Within r²SCAN, Nb4Ru5Zn [No. 123] is found to have an elastic constant (C11) of 266 GPa, an elastic constant (C12) of 223 GPa, an elastic constant (C13) of 203 GPa, an elastic constant (C33) of 286 GPa, an elastic constant (C44) of 76.7 GPa and an elastic constant (C66) of 99.5 GPa.
Within r²SCAN, Pd3PtBi4 [No. 8] is found to have a plasma frequency of 4.90 eV, a rms Fermi velocity of 6.92 ×10⁵ m/s, a resistivity times mean free path of 15.1 ×10⁻¹⁶ Ω m², a lowest plasma frequency of 4.46 eV, a highest plasma frequency of 5.22 eV and a resistivity times mean free path along best axis of 13.5 ×10⁻¹⁶ Ω m².
C20H13Cl2N3 [No. 2] was studied in r²SCAN+rVV10, where its electrons per atom (filled shells, C 2p) equals 2.8, its band centre from the valence band top (filled shells, C 2p) equals -5.05 eV, its electrons per atom (filled shells, H 1s) equals 0.7, its band centre from the valence band top (filled shells, H 1s) equals -6.05 eV, its electrons per atom (filled shells, N 2p) equals 3.4 and its band centre from the valence band top (filled shells, N 2p) equals -4.55 eV.
Within r²SCAN, α-magnesium silver antimonide is found to have a mean Bader charge (Mg) of 1.59 e, a mean Bader charge (Ag) of -0.48 e and a mean Bader charge (Sb) of -1.11 e.
Bi4(BO3)4(O2) [No. 2] was studied in r²SCAN, where its electrons per atom (filled shells, Bi 6s) equals 1.8, its band centre from the valence band top (filled shells, Bi 6s) equals -8.33 eV, its electrons per atom (filled shells, Bi 6p) equals 1.3, its band centre from the valence band top (filled shells, Bi 6p) equals -4.11 eV, its electrons per atom (filled shells, B 2p) equals 1.0 and its band centre from the valence band top (filled shells, B 2p) equals -4.70 eV.
Within r²SCAN, KAgY2F8 [No. 47] is found to have a volume of 14.7 Å³/atom.
Mg2Ir3PdSn4 [No. 115] was studied in r²SCAN, where its absorption of a small sphere in water (400 to 700 nm) equals 19 μm²/μm³ and its absorption of a small sphere in water (700 to 1350 nm) equals 5.4 μm²/μm³.
Within r²SCAN, Ba2CaAl2Ge2 [No. 71] is found to have a field gradient Vzz (Ba) of -2.07 ×10²¹ V/m², a field gradient's asymmetry (Ba) of 0.41, a quadrupole coupling size (Ba) of 11.8 MHz, a highest NQR line (Ba) of 6.07 MHz, a field gradient Vzz (Ca) of -1.14 ×10²¹ V/m² and a field gradient's asymmetry (Ca) of 0.67.
Within r²SCAN, YTiAl4 [No. 216] (remark: metallic, and in good metals electrons carry most of the heat) is found to have an electronic thermal conductivity by Wiedemann Franz at 300 K of 42 W/(m K), a bulk over shear modulus of 1.39, a longitudinal sound speed of 7.12 km/s, a transverse sound speed of 4.32 km/s, a mean sound speed of 4.77 km/s, a Debye temperature of 540 K and a minimum lattice thermal conductivity of 1.3 W/(m K).
Within r²SCAN, CaAu2Zn4 [No. 136] is found to have a resistivity times mean free path along worst axis of 14.0 ×10⁻¹⁶ Ω m².
CaZnP14 [Pnma] was studied in r²SCAN, where its energy of formation equals -0.26 eV/atom.
Ba(H2PO4)2 [No. 56] was studied in r²SCAN, where its electron density of states mass equals 0.51 m_e, its effective density of conduction states at 300 K equals 9.1e+18 per cm³, its distance to the next conduction band equals 1.18 eV, its hole mass equals 6.0 m_e, its hole density of states mass equals 6.1 m_e and its effective density of valence states at 300 K equals 3.8e+20 per cm³.
KNiAl2(PO4)3·2H2O [No. 15] was studied in r²SCAN+U, where its energy above hull equals 0.0 meV/atom and its density equals 2.88 g/cm³. In the lab, KNi(H2O)2Al2(PO4)3 (monoclinic) shows a density of 2.865 g/cm³ (single crystal, calculated from X-ray cell).
Within r²SCAN, YCu2O4 [No. 15] is found to have a hole mass (along b) of 3.6 m_e, a hole mass (normal to the bc plane) of 4.9 m_e and a hole mass (along c) of 11 m_e.
Within r²SCAN, SrPdPuO6 [No. 163] is found to have a largest spin moment within a sphere of 2.04 μB.
Within r²SCAN+U, MgMn5O7F [No. 160] is found to have a mean electron mass of 3.00 m_e.